LaMnN2 (100) (Pmmn), top layer LaMnN2, then LaMnN2 by DFT (r2SCAN) → on-site magnetic moment μ of the outermost Mn atoms 2.99 Bohr magnetons
Sr2PdIrO6 (31-1) (C2/m), top layer O, then O, O and Sr2PdIr by DFT (r2SCAN) → on-site magnetic moment μ of the outermost O atoms 0.11 Bohr magnetons, on-site magnetic moment μ of the outermost Ir atoms 0.89 Bohr magnetons